First-principles data

Q: What does MACE-MPA-0 (machine-learned potential) give for orthorhombic Ge<sub>7</sub>SnS<sub>4</sub>Se<sub>4</sub> (Cmmm)?
A: The enthalpy of formation is -0.22 eV/atom.

Task: estimate the r2SCAN result for tetragonal NaLaTi<sub>2</sub>O<sub>6</sub> (P4/mmm).
Answer: enthalpy of formation -3.38 eV/atom

Q: What does PBE+D3 give for hexagonal Ga<sub>2</sub>SeS (P-6m2)?
A: The enthalpy of formation is -0.65 eV/atom.

Task: estimate the PBE result for GeP4Si2Zn (I-4).
Answer: enthalpy of formation -0.08 eV/atom

Task: estimate the optB88-vdW result for monoclinic Al<sub>2</sub>GeSiO<sub>7</sub> (Cm) (remark: doubtful: it includes the strain energy of another functional's geometry).
Answer: enthalpy of formation -2.82 eV/atom

Q: What does MACE-MPA-0 (machine-learned potential) give for orthorhombic YLuZr<sub>2</sub>O<sub>7</sub> (Imma)?
A: The enthalpy of formation is -3.57 eV/atom.

Q: What does LDA give for Cd2SSe (P3m1)?
A: The enthalpy of formation is -0.59 eV/atom.

Q: What does PBE give for rhombohedral CdZnSe<sub>2</sub> (R-3m)?
A: The enthalpy of formation is -0.43 eV/atom.

Task: estimate the PBEsol result for LaTaO2S2 (R-3m).
Answer: enthalpy of formation -2.21 eV/atom

Task: estimate the r2SCAN result for BaHfS3 (P4mm) (remark: doubtful: it includes the strain energy of another functional's geometry).
Answer: enthalpy of formation -2.13 eV/atom

Q: What does PBEsol give for orthorhombic TaFe<sub>2</sub>B<sub>4</sub> (Immm)?
A: The enthalpy of formation is -0.57 eV/atom.

Task: estimate the PBE result for trigonal NbSiC<sub>2</sub> (P3m1).
Answer: enthalpy of formation -0.01 eV/atom